DFT results

At the transition-state theory on r2SCAN+rVV10 level, the reaction In-O + H2O → In-OH + H-O of one molecule with one In-O bond in InGaZnO₄ with an amorphous structure (at one 2.09 Å bond picked as typical, with the attacked In bonded to 5 O, and the leaving O to 1 Ga, 1 Zn and 1 In at angles of 102° and 137° to the bond) (remark: not checked against measurements; a learned potential made the glass; other bonds change too; the search is unsure in glasses with a metal; rough, as the saddle's unstable mode wasn't resolved; the attacked bond doesn't fully break; no tunnelling or back reaction) shows a log10 of the reaction rate per bond in s⁻¹ at 400 °C, in equilibrium with the gas at 1 bar of -4.5 and a log10 of the reaction rate per bond in s⁻¹ at 900 °C, in equilibrium with the gas at 1 bar of -0.7.

According to transition-state theory on r2SCAN+rVV10, the reaction Ta-O + NH3 → Ta-NH2 + H-O of one molecule with one Ta-O bond in Ta₂O₅ with an amorphous structure (at one 2.07 Å bond picked as typical, with the attacked Ta bonded to 6 O, and the leaving O to 3 Ta at angles of 106° and 106° to the bond) (remark: not checked against measurements; a learned potential made the glass; other bonds change too; may be several orders of magnitude too high; the search is unsure in glasses with a metal; rough, as the saddle's unstable mode wasn't resolved; the attacked bond doesn't fully break; a higher saddle may lie on the way; no tunnelling or back reaction) has a log10 of the reaction rate per bond in s⁻¹ at 25 °C, in equilibrium with the gas at 1 bar of -25.1.

At the transition-state theory on r2SCAN+rVV10 level, the reaction Al-O + HBr → Al-Br + H-O of one molecule with one Al-O bond in Al₂O₃ with an amorphous structure (at one 1.74 Å bond picked as typical, with the attacked Al bonded to 4 O, and the leaving O to 3 Al at angles of 114° and 116° to the bond) (remark: not checked against measurements; a learned potential made the glass; other bonds change too; may be several orders of magnitude too high; the search is unsure in glasses with a metal; the highest of 2 saddles; the attacked bond doesn't fully break; a higher saddle may lie on the way; the search may have missed a lower form; no tunnelling or back reaction) shows a log10 of the reaction rate per bond in s⁻¹ at 25 °C, in equilibrium with the gas at 1 bar of -42.0.

According to transition-state theory on r2SCAN+rVV10, the reaction Ti-O + H2O → Ti-OH + H-O of one molecule with one Ti-O bond in SrTiO₃ with an amorphous structure (at one 1.83 Å bond picked as typical, with the attacked Ti bonded to 5 O, and the leaving O to 2 Ti and 2 Sr at angles of 90°, 94° and 129° to the bond) (remark: not checked against measurements; a learned potential made the glass; other bonds change too; the search is unsure in glasses with a metal; the attacked bond doesn't fully break; no tunnelling or back reaction) has a log10 of the reaction rate per bond in s⁻¹ at 400 °C, in equilibrium with the gas at 1 bar of -1.2 and a log10 of the reaction rate per bond in s⁻¹ at 900 °C, in equilibrium with the gas at 1 bar of 1.2.

According to transition-state theory on r2SCAN+rVV10, the reaction Si-H + H2O → Si-OH + H2 of one molecule with one Si-H bond in a-Si:H with 10 at.% H (H₁₂Si₁₀₈ model) (at one 1.49 Å bond picked as typical, with the attacked Si bonded to H at 1.49, H at 1.49, Si at 2.34 and Si at 2.36 Å, and the leaving H to 1 Si) (remark: not checked against measurements; a learned potential made the glass; some cells of the glass have a lower form; no tunnelling or back reaction) has a log10 of the reaction rate per bond in s⁻¹ at 400 °C, in equilibrium with the gas at 1 bar of -5.3 and a log10 of the reaction rate per bond in s⁻¹ at 900 °C, in equilibrium with the gas at 1 bar of -0.6.

According to transition-state theory on r2SCAN+rVV10, the reaction Zr-O + H2 → Zr-H + H-O of one molecule with one Zr-O bond in amorphous ZrO2 (at one 2.02 Å bond picked as typical, with the attacked Zr bonded to 7 O, and the leaving O to 3 Zr at angles of 107° and 145° to the bond) (remark: not checked against measurements; a learned potential made the glass; other bonds change too; the search is unsure in glasses with a metal; the attacked bond doesn't fully break; no tunnelling or back reaction) has a log10 of the reaction rate per bond in s⁻¹ at 400 °C, in equilibrium with the gas at 1 bar of -11.4 and a log10 of the reaction rate per bond in s⁻¹ at 900 °C, in equilibrium with the gas at 1 bar of -3.8.

At the transition-state theory on r2SCAN+rVV10 level, the reaction Si-O + H2O → Si-OH + H-O of one molecule with one Si-O bond in amorphous Y2Si2O7 (at one 1.7 Å bond picked for a low product, with the attacked Si bonded to 4 O, and the leaving O to 2 Si and 1 Y at angles of 128° and 139° to the bond) (remark: not checked against measurements; a learned potential made the glass; other bonds change too; the search is unsure in glasses with a metal; the highest of 3 saddles; the H passes by way of another atom; rough, as the saddle's unstable mode wasn't resolved; no tunnelling or back reaction) shows a log10 of the reaction rate per bond in s⁻¹ at 400 °C, in equilibrium with the gas at 1 bar of -5.3 and a log10 of the reaction rate per bond in s⁻¹ at 900 °C, in equilibrium with the gas at 1 bar of -1.3.

According to transition-state theory on r2SCAN+rVV10, the reaction Al-O + H2O → Al-OH + H-O of one molecule with one Al-O bond in Al₂SiO₅ with an amorphous structure (at one 1.87 Å bond picked as typical, with the attacked Al bonded to 5 O, and the leaving O to 4 Al at angles of 84°, 123° and 138° to the bond) (remark: not checked against measurements; a learned potential made the glass; other bonds change too; may be several orders of magnitude too high; the search is unsure in glasses with a metal; the highest of 2 saddles; no tunnelling or back reaction) has a log10 of the reaction rate per bond in s⁻¹ at 25 °C, in equilibrium with the gas at 1 bar of -24.9.

At the transition-state theory on r2SCAN+rVV10 level, the reaction Si-N + CH3OH → Si-OCH3 + H-N of one molecule with one Si-N bond in amorphous silicon nitride with 20 at.% incorporated H (SiN:H, simulated as Si₄₄N₆₂H₂₆) (at one 1.76 Å bond picked as typical, with the attacked Si bonded to 4 N, and the leaving N to 3 Si at angles of 120° and 122° to the bond) (remark: not checked against measurements; the glass is a bond-switching model; other bonds change too; may be several orders of magnitude too high; the highest of 2 saddles; rough, as the saddle's unstable mode wasn't resolved; the attacked bond doesn't fully break; includes a lasting rearrangement of the glass; a higher saddle may lie on the way; no tunnelling or back reaction) shows a log10 of the reaction rate per bond in s⁻¹ at 25 °C, in equilibrium with the gas at 1 bar of -53.5.

At the transition-state theory on r2SCAN+rVV10 level, the reaction Ge-S + H2O → Ge-OH + H-S of one molecule with one Ge-S bond in GeS₂ with an amorphous structure (at one 2.23 Å bond picked as typical, with the attacked Ge bonded to 4 S, and the leaving S to 2 Ge at an angle of 109° to the bond) (remark: not checked against measurements; a learned potential made the glass; other bonds change too; rough, as the saddle's unstable mode wasn't resolved; no tunnelling or back reaction) shows a log10 of the reaction rate per bond in s⁻¹ at 400 °C, in equilibrium with the gas at 1 bar of -1.3 and a log10 of the reaction rate per bond in s⁻¹ at 900 °C, in equilibrium with the gas at 1 bar of 1.3.

According to transition-state theory on r2SCAN+rVV10, the reaction Si-O + H2O → Si-OH + H-O of one molecule with one Si-O bond in La₂Si₂O₇ with an amorphous structure (at one 1.62 Å bond picked for a low product, with the attacked Si bonded to 4 O, and the leaving O to 1 Si and 2 La at angles of 100° and 145° to the bond) (remark: not checked against measurements; a learned potential made the glass; other bonds change too; may be several orders of magnitude too high; the search is unsure in glasses with a metal; a higher saddle may lie on the way; no tunnelling or back reaction) has a log10 of the reaction rate per bond in s⁻¹ at 25 °C, in equilibrium with the gas at 1 bar of -7.4.

At the transition-state theory on r2SCAN+rVV10 level, the reaction Ti-O + HF → Ti-F + H-O of one molecule with one Ti-O bond in TiO₂ with an amorphous structure (at one 1.78 Å bond picked for a low transition state, with the attacked Ti bonded to 5 O, and the leaving O to 2 Ti at an angle of 131° to the bond) (remark: not checked against measurements; a learned potential made the glass; other bonds change too; the search is unsure in glasses with a metal; the attacked bond doesn't fully break; the energy may include a settling of the glass; no tunnelling or back reaction) shows a log10 of the reaction rate per bond in s⁻¹ at 400 °C, in equilibrium with the gas at 1 bar of 7.1 and a log10 of the reaction rate per bond in s⁻¹ at 900 °C, in equilibrium with the gas at 1 bar of 6.4.

At the transition-state theory on r2SCAN+rVV10 level, the reaction B-C + NH3 → B-NH2 + H-C of one molecule with one B-C bond in amorphous SiBCN with 8% H (modelled as Si28B24N54C8H10) (at one 1.62 Å bond picked as typical, with the attacked B bonded to 2 N and 1 C, and the leaving C to 3 B and 1 Si at angles of 104°, 113° and 133° to the bond) (remark: not checked against measurements; the glass is a bond-switching model; other bonds change too; this glass's gap and easiest reactions may be those of defects; may be several orders of magnitude too high; no tunnelling or back reaction) shows a log10 of the reaction rate per bond in s⁻¹ at 25 °C, in equilibrium with the gas at 1 bar of -34.1.

According to transition-state theory on r2SCAN+rVV10, the reaction Hf-O + NH3 → Hf-NH2 + H-O of one molecule with one Hf-O bond in HfO₂ with an amorphous structure (at one 3.55 Å bond picked for a low transition state, with the attacked Hf bonded to 6 O, and the leaving O to 3 Hf at angles of 85°, 95° and 126° to the bond) (remark: not checked against measurements; a learned potential made the glass; other bonds change too; may be several orders of magnitude too high; the search is unsure in glasses with a metal; the attacked bond doesn't fully break; counted from a lower form of the glass; no tunnelling or back reaction) has a log10 of the reaction rate per bond in s⁻¹ at 25 °C, in equilibrium with the gas at 1 bar of -5.2.

At the transition-state theory on r2SCAN+rVV10 level, the reaction Si-N + H2O → Si-OH + H-N of one molecule with one Si-N bond in amorphous Hf2Si2O5N2 (at one 1.69 Å bond picked as typical, with the attacked Si bonded to 2 O and 2 N, and the leaving N to 3 Si at angles of 120° and 151° to the bond) (remark: not checked against measurements; a learned potential made the glass; other bonds change too; may be several orders of magnitude too high; the search is unsure in glasses with a metal; the attacked bond doesn't fully break; no tunnelling or back reaction) shows a log10 of the reaction rate per bond in s⁻¹ at 25 °C, in equilibrium with the gas at 1 bar of -37.5.

According to transition-state theory on r2SCAN+rVV10, the reaction Si-C + NH3 → Si-NH2 + H-C of one molecule with one Si-C bond in silicon oxycarbide (amorphous, 9 at% C, 0 at% H, model formula Si₄₂C₁₀O₆₄) (at one 1.89 Å bond picked as typical, with the attacked Si bonded to 2 O and 2 C, and the leaving C to 4 Si at angles of 84°, 103° and 112° to the bond) (remark: not checked against measurements; the glass is a bond-switching model; other bonds change too; no tunnelling or back reaction) has a log10 of the reaction rate per bond in s⁻¹ at 400 °C, in equilibrium with the gas at 1 bar of -21.8 and a log10 of the reaction rate per bond in s⁻¹ at 900 °C, in equilibrium with the gas at 1 bar of -10.5.

At the transition-state theory on r2SCAN+rVV10 level, the reaction Si-C + NH3 → Si-NH2 + H-C of one molecule with one Si-C bond in amorphous SiCN:H with a hydrogen content of 21 at.% (simulation cell Si₄₆N₃₂C₂₆H₂₈) (at one 1.9 Å bond picked as typical, with the attacked Si bonded to 2 N and 2 C, and the leaving C to 2 H and 2 Si at angles of 107°, 110° and 112° to the bond) (remark: not checked against measurements; the glass is a bond-switching model; other bonds change too; this glass's gap and easiest reactions may be those of defects; the highest of 2 saddles; a higher saddle may lie on the way; no tunnelling or back reaction) shows a log10 of the reaction rate per bond in s⁻¹ at 400 °C, in equilibrium with the gas at 1 bar of -15.2 and a log10 of the reaction rate per bond in s⁻¹ at 900 °C, in equilibrium with the gas at 1 bar of -6.8.

At the transition-state theory on r2SCAN+rVV10 level, the reaction Si-O + H2 → Si-H + H-O of one molecule with one Si-O bond in Si₂₈B₆P₄O₇₅ glass (a borophosphosilicate with Si, B and P in the atomic proportions 14:3:2) (at one 1.62 Å bond picked for a low product, with the attacked Si bonded to 4 O, and the leaving O to 1 B and 1 Si at an angle of 121° to the bond) (remark: not checked against measurements; the glass is a bond-switching model; other bonds change too; includes a lasting rearrangement of the glass; no tunnelling or back reaction) shows a log10 of the reaction rate per bond in s⁻¹ at 400 °C, in equilibrium with the gas at 1 bar of -10.9 and a log10 of the reaction rate per bond in s⁻¹ at 900 °C, in equilibrium with the gas at 1 bar of -3.4.

According to transition-state theory on r2SCAN+rVV10, the reaction Si-O + NH3 → Si-NH2 + H-O of one molecule with one Si-O bond in normal-density amorphous SiO₂ generated by bond switching (at one 1.61 Å bond picked as typical, with the attacked Si bonded to 4 O, and the leaving O to 2 Si at an angle of 146° to the bond) (remark: not checked against measurements; the glass is a bond-switching model; other bonds change too; no tunnelling or back reaction) has a log10 of the reaction rate per bond in s⁻¹ at 400 °C, in equilibrium with the gas at 1 bar of -9.0 and a log10 of the reaction rate per bond in s⁻¹ at 900 °C, in equilibrium with the gas at 1 bar of -3.0.

According to transition-state theory on r2SCAN+rVV10, the reaction Si-O + HF → Si-F + H-O of one molecule with one Si-O bond in MgSiO₃ with an amorphous structure (at one 1.61 Å bond picked as typical, with the attacked Si bonded to 4 O, and the leaving O to 2 Si and 1 Mg at angles of 126° and 130° to the bond) (remark: not checked against measurements; a learned potential made the glass; other bonds change too; may be several orders of magnitude too high; the search is unsure in glasses with a metal; the attacked bond doesn't fully break; a higher saddle may lie on the way; no tunnelling or back reaction) has a log10 of the reaction rate per bond in s⁻¹ at 25 °C, in equilibrium with the gas at 1 bar of -16.4.

At the transition-state theory on r2SCAN+rVV10 level, the reaction Al-O + H2O → Al-OH + H-O of one molecule with one Al-O bond in MgAl₂O₄ with an amorphous structure (at one 1.91 Å bond picked as typical, with the attacked Al bonded to 6 O, and the leaving O to 3 Al and 1 Mg at angles of 91°, 95° and 166° to the bond) (remark: not checked against measurements; a learned potential made the glass; other bonds change too; may be several orders of magnitude too high; the search is unsure in glasses with a metal; no tunnelling or back reaction) shows a log10 of the reaction rate per bond in s⁻¹ at 25 °C, in equilibrium with the gas at 1 bar of -31.9.

At the transition-state theory on r2SCAN+rVV10 level, the reaction Na-O + H2O → Na-OH + H-O of one molecule with one Na-O bond in Na₂Si₂O₅ with an amorphous structure (at one 2.23 Å bond picked as typical, with the attacked Na bonded to 5 O, and the leaving O to 1 Si and 3 Na at angles of 97°, 97° and 134° to the bond) (remark: not checked against measurements; a learned potential made the glass; other bonds change too; the search is unsure in glasses with a metal; the attacked bond doesn't fully break; no tunnelling or back reaction) shows a log10 of the reaction rate per bond in s⁻¹ at 400 °C, in equilibrium with the gas at 1 bar of 0.2 and a log10 of the reaction rate per bond in s⁻¹ at 900 °C, in equilibrium with the gas at 1 bar of 2.5.

At the transition-state theory on r2SCAN+rVV10 level, the reaction Si-O + H2O → Si-OH + H-O of one molecule with one Si-O bond in HfSiO₄ with an amorphous structure (at one 1.65 Å bond picked for a low transition state, with the attacked Si bonded to 4 O, and the leaving O to 1 Si and 2 Hf at angles of 102° and 127° to the bond) (remark: not checked against measurements; a learned potential made the glass; other bonds change too; may be several orders of magnitude too high; the search is unsure in glasses with a metal; the highest of 2 saddles; rough, as the saddle's unstable mode wasn't resolved; the attacked bond doesn't fully break; a higher saddle may lie on the way; no tunnelling or back reaction) shows a log10 of the reaction rate per bond in s⁻¹ at 25 °C, in equilibrium with the gas at 1 bar of 7.0.